Computed values

Formula	Symmetry	Case	Functional	Remark	Result	lab value
tetragonal Ta2Zr2In2AlGa	P4mm, #99	2 + 2 superlattice	rMS-RPBEl	doubtful: differences from other cells or methods may come from unequal k-meshes, smearings or other settings	density of states within about 0.4 eV of the Fermi level 0.451 states/eV per atom	-
tetragonal MnVFeSi	I-4m2, #119	3 + 3 superlattice	rMS-RPBEl	-	net moment 1.07 μB/atom	-
Co2C	Pnnm	-	HSE06	-	calculated band gap 0.00 eV	-
rhombohedral Hg2Cd2S2TeSe	R3m, #160	2 + 2 superlattice	GGA-PBEsol	-	volume 28.2 Å³/atom	-
tetragonal LuScSe4	P4mm, #99	1 + 1 superlattice	MS0	-	density of states within about 0.4 eV of the Fermi level 0.149 states/eV per atom	-
FrCsPtH2	I4mm	1 + 1 superlattice	PET-MAD-S 1.6+D3(BJ) (machine-learned potential)	-	energy of formation -0.37 eV/atom	-
Zn2Si	Fm-3m	-	RPA@r2SCAN	doubtful: it includes the strain energy of another functional's geometry	energy of formation 0.15 eV/atom	-
orthorhombic Ca2CdZnSe2S2	Pmm2, #25	1 + 1 superlattice	r²SCAN	doubtful	hole mass (harmonic mean over directions) 1.969 m_e	-
monoclinic CoNi3Al2	Cm, #8	-	PBEsol+DMFT	-	largest lasting moment of a d shell in the paramagnet 0.468 μB; largest instantaneous moment of a d shell 1.470 μB; mass enhancement of the quasiparticles 1.629	-
hexagonal YSiGe	P6/mmm, #191	4 + 4 superlattice	HSE06	-	volume 20.4 Å³/atom	-
orthorhombic NbMoW6	Pmmn, #59	2 + 2 superlattice	HSE06	-	calculated band gap 0.00 eV	-
orthorhombic TlF	Cmcm, #63	-	OFR2	doubtful: it includes the strain energy of another functional's geometry	energy of formation -1.69 eV/atom	TlF (Pbcm): formation enthalpy = -324.7 kJ/mol (298 K)
tetragonal Li2Nb2FeRuPb2	P-4m2, #115	1 + 1 superlattice	BEEF-vdW	doubtful: it includes the strain energy of another functional's geometry	energy of formation 0.06 eV/atom	-
orthorhombic Cu2GeTeSe2	Cmc2_1, #36	-	N12	doubtful: the gap is so narrow that the bands may be crossed or inverted	calculated band gap 0.08 eV	-
monoclinic Zr4TeSSe6	Pm, #6	-	r2SCAN+D3(BJ)	-	mean distance from Zr to its 6 nearest neighbours 2.701 Å	-
ZrSeHI	-	two-dimensional structure, two layers, turned 180°, Se over I	LDA	doubtful	ionization energy 2.96 eV	-
CrSCl	-	two-dimensional structure, two layers, turned 180°, Cl over Cr	HSE06	-	net moment 1.00 μB/atom	-
tetragonal Ba2ScBiN6	P4/mmm, #123	1 + 1 superlattice	HSE06	-	calculated band gap 0.00 eV	-
rhombohedral CdCN2	R-3m, #166	-	r²SCAN	-	median energy of the optical transitions 7.462 eV	-
trigonal YCu3AsP	P3m1, #156	1 + 1 superlattice	SCAN+rVV10	-	volume 15.1 Å³/atom	-
CoNiIr4Si4	P-3m1	1 + 1 superlattice	OFR2	-	volume 13.3 Å³/atom	-
cubic Co2LiGe	Fm-3m, #225	-	GGA-PBEsol	-	energy of formation -0.26 eV/atom	-
BaSrMg2O8	C2	2 + 2 superlattice	LDA	doubtful: it includes the strain energy of another functional's geometry	energy of formation -2.09 eV/atom	-
MgNbFe2	Fm-3m	-	GGA-PBEsol	-	net moment 0.18 μB/atom	-
Ag2BrI	-	two-dimensional structure, two layers, turned 180°, I over Ag	HSE06@PBE	-	calculated band gap 2.29 eV	-
tetragonal HfTiCo2Pd2In2	P4/nmm, #129	2 + 2 superlattice	GGA-PBEsol	-	net moment 0.15 μB/atom	-
orthorhombic WAs	Pnma, #62	-	PET-OMat-S (machine-learned potential)	-	volume 16.6 Å³/atom	-
TaVSi4	P4/nmm	2 + 2 superlattice	PBEsol+DMFT	-	calculated band gap 0.00 eV	-
monoclinic Hf2ZrTiN2	P2/m, #10	2 + 2 superlattice	r²SCAN	-	mean distance from Zr to its 3 nearest neighbours 2.249 Å; mean distance from Ti to its 3 nearest neighbours 2.183 Å	-
orthorhombic ZrTiMn2Co2	Imm2, #44	1 + 1 superlattice	BLYP	doubtful: it includes the strain energy of another functional's geometry	energy of formation -0.24 eV/atom	-
trigonal InCu5	P-3m1, #164	-	r²SCAN	-	volume 13.6 Å³/atom	-
orthorhombic BaSrNi2Zn2Ge4	C222, #21	-	GGA-PBEsol	-	volume 18.8 Å³/atom	-